We ran vdW-DF3-opt1 on Rb4ZnCdPbSn in Cm (remark: doubtful: the gap is so narrow that the bands may be inverted) and found that its average electron effective mass is 0.34 m_e.
When Ti2MgCaO6 in Pmn2_1, #31 is calculated with PBEsol (remark: doubtful), the average electron effective mass is 1.14 m_e.
We ran PBEsol on PdRb2H4 in P4_2/mnm, #136 and found that its average electron effective mass is 0.97 m_e.
We ran HISS on ordered Rb0.5K0.5C in Pnma, #62 and found that its average electron effective mass is 1.23 m_e.
When 2H-tungsten ditelluride is calculated with rev-vdW-DF2, the average electron effective mass is 0.42 m_e.
We ran r2SCAN on ordered BaS0.2Se0.8 in Immm, #71 (remark: doubtful) and found that its average electron effective mass is 0.43 m_e.
We ran r2SCAN on AuAg2Na3C6 in C2/m, #12 and found that its average electron effective mass is 0.33 m_e.
We ran HSE06+D3(BJ) on a 2D slab of Mo2W3S5Se5 in Cm, #8 (1 layer) and found that its average electron effective mass is 0.36 m_e.
When KNa2Au3C6 in C2/m is calculated with SOGGA, the average electron effective mass is 0.31 m_e.
We ran HSE06+D3(BJ) on HgVO3 in P-1 and found that its average electron effective mass is 1.33 m_e.
We ran r2SCAN+D3(BJ)-ATM on Mg2GaPN4 in Pmn21 and found that its average electron effective mass is 0.32 m_e.
We ran r2SCAN+D3(BJ) on mercuric oxide (HgO) in C2/c, #15 and found that its average electron effective mass is 0.78 m_e.
When MoCo2Si3 in R3m, #160 is calculated with r2SCAN, the average electron effective mass is 1.42 m_e.
When Ga4InAl3P6Sb2 in Pm, #6 is calculated with r2SCAN (remark: doubtful: the gap is so narrow that the bands may be inverted), the average electron effective mass is 0.14 m_e.
When a 2D slab of strontium iodide (SrI2) in R-3m, #166 (3 layers) is calculated with mBEEF, the average electron effective mass is 0.62 m_e.
We ran HSE06 on Mg5SrSeS5 in P1, #1 and found that its average electron effective mass is 0.42 m_e.